Simulation summary

1. orthorhombic Ga4 Rh1 Ru3 in Pmmm: r2SCAN CIELAB lightness L* 69, redness (a*) -5, CIELAB b* (+ yellow, − blue) -4, chroma (C*ab) 6
2. tetragonal In6 La1 Ni4 in I-42m: r2SCAN CIELAB lightness L* 81, redness (a*) 0.00, CIELAB b* (+ yellow, − blue) 4, chroma (C*ab) 4
3. Ba2Pt6SiB in R-3m: r2SCAN CIELAB lightness L* 76, redness (a*) -2, CIELAB b* (+ yellow, − blue) 2, chroma (C*ab) 2
4. trigonal Ba3 Nb2 O9 Sc1 in P-3m1: r2SCAN CIELAB lightness L* 35, redness (a*) -5, CIELAB b* (+ yellow, − blue) -9, chroma (C*ab) 10
5. CaLa2ScBi4 in P2/m: r²SCAN+rVV10 CIELAB lightness L* 65, redness (a*) 0.00, CIELAB b* (+ yellow, − blue) -8, chroma (C*ab) 8
6. orthorhombic Ba1 Hf1 Se3 in C222_1: r²SCAN+rVV10 CIELAB lightness L* 59, redness (a*) -1, CIELAB b* (+ yellow, − blue) -8, chroma (C*ab) 9
7. monoclinic As1 Ba1 Bi1 Pd2 in P2_1/m: r2SCAN CIELAB lightness L* 72, redness (a*) 7, CIELAB b* (+ yellow, − blue) 18, chroma (C*ab) 19
8. MgCo8 in I4/mmm: r2SCAN CIELAB lightness L* 84, redness (a*) -2, CIELAB b* (+ yellow, − blue) 5, chroma (C*ab) 5
9. Mg4Au5Ga in P4/mmm: r2SCAN CIELAB lightness L* 94, redness (a*) -1, CIELAB b* (+ yellow, − blue) 0.00, chroma (C*ab) 1
10. cubic Al1 Pt1 Si1 in F-43m: r2SCAN CIELAB lightness L* 70, redness (a*) 33, CIELAB b* (+ yellow, − blue) 27, chroma (C*ab) 43
11. orthorhombic As1 Se1 Ti1 in Immm: r2SCAN CIELAB lightness L* 75, redness (a*) 2, CIELAB b* (+ yellow, − blue) -4, chroma (C*ab) 4
12. rhombohedral Cu1 S6 Ti3 in R-3: r2SCAN CIELAB lightness L* 66, redness (a*) -2, CIELAB b* (+ yellow, − blue) 6, chroma (C*ab) 7
13. tetragonal Nb8 Zn1 in I4/mmm: r2SCAN CIELAB lightness L* 83, redness (a*) -1, CIELAB b* (+ yellow, − blue) 7, chroma (C*ab) 7
14. tetragonal Cu1 Mo1 Pt2 in P4/mmm: r2SCAN CIELAB lightness L* 82, redness (a*) 1, CIELAB b* (+ yellow, − blue) -4, chroma (C*ab) 4
15. tetragonal K1 Ni2 S2 in I4/mmm: r2SCAN CIELAB lightness L* 61, redness (a*) -2, CIELAB b* (+ yellow, − blue) -12, chroma (C*ab) 12
16. orthorhombic Ge2 Pt1 Yb1 in Immm: r2SCAN CIELAB lightness L* 74, redness (a*) 0.00, CIELAB b* (+ yellow, − blue) 3, chroma (C*ab) 3
17. tetragonal Au1 Ga2 La1 Pd1 in P4/nmm: r2SCAN CIELAB lightness L* 81, redness (a*) -1, CIELAB b* (+ yellow, − blue) 13, chroma (C*ab) 13
18. monoclinic Ni7 Sb3 in C2/m: r2SCAN CIELAB lightness L* 79, redness (a*) 0.00, CIELAB b* (+ yellow, − blue) 9, chroma (C*ab) 9
19. β-disilver telluride: r2SCAN CIELAB lightness L* 71, redness (a*) 0.00, CIELAB b* (+ yellow, − blue) -3, chroma (C*ab) 3
20. orthorhombic Pd1 Pt1 Zr2 in Amm2: r2SCAN CIELAB lightness L* 77, redness (a*) 1, CIELAB b* (+ yellow, − blue) 6, chroma (C*ab) 6
21. orthorhombic Al1 Cu6 Ge1 in Pmm2: r2SCAN CIELAB lightness L* 75, redness (a*) 12, CIELAB b* (+ yellow, − blue) -10, chroma (C*ab) 15
22. monoclinic Ga1 P2 S3 Y6 in C2/m: r2SCAN CIELAB lightness L* 59, redness (a*) 6, CIELAB b* (+ yellow, − blue) 1, chroma (C*ab) 6
23. orthorhombic Ba4 Ir3 O10 in Cmce: r2SCAN CIELAB lightness L* 42, redness (a*) -7, CIELAB b* (+ yellow, − blue) -8, chroma (C*ab) 11
24. Sc2RhPdAl4 in Amm2: r2SCAN CIELAB lightness L* 77, redness (a*) 2, CIELAB b* (+ yellow, − blue) 5, chroma (C*ab) 5
25. tetragonal Al16 Pt3 Sc4 in P4/mmm: r2SCAN CIELAB lightness L* 80, redness (a*) -1, CIELAB b* (+ yellow, − blue) 1, chroma (C*ab) 2
26. hexagonal Al3 Sc4 in P6/mmm: r2SCAN CIELAB lightness L* 82, redness (a*) -1, CIELAB b* (+ yellow, − blue) 2, chroma (C*ab) 2
27. orthorhombic Fe2 Ga1 Ni5 in Fmmm: r2SCAN CIELAB lightness L* 83, redness (a*) -1, CIELAB b* (+ yellow, − blue) 2, chroma (C*ab) 3
28. Ti2Ni3Sn2 in R3m: r2SCAN CIELAB lightness L* 73, redness (a*) -2, CIELAB b* (+ yellow, − blue) -2, chroma (C*ab) 3
29. orthorhombic Ag5 Ba1 In2 in Immm: r2SCAN CIELAB lightness L* 90, redness (a*) -1, CIELAB b* (+ yellow, − blue) 8, chroma (C*ab) 8
30. monoclinic P2 S3 Sc6 Si1 in C2/m: r2SCAN CIELAB lightness L* 66, redness (a*) 0.00, CIELAB b* (+ yellow, − blue) 3, chroma (C*ab) 3
31. orthorhombic N1 Pt1 Ti2 in Cmcm: r2SCAN CIELAB lightness L* 79, redness (a*) -2, CIELAB b* (+ yellow, − blue) 2, chroma (C*ab) 3
32. cubic Ca1 Mg3 in Fm-3m: r2SCAN CIELAB lightness L* 88, redness (a*) -1, CIELAB b* (+ yellow, − blue) 0.00, chroma (C*ab) 1